monoclinic Sn5 Sr1 Te6 in C2/m, monoclinic / HSE06 hybrid DFT / electron effective mass m* 0.13 m₀
trigonal Ag1 F6 Ga1 In2 in P-3m1, trigonal / DFT-LDA / electron effective mass m* 0.58 m₀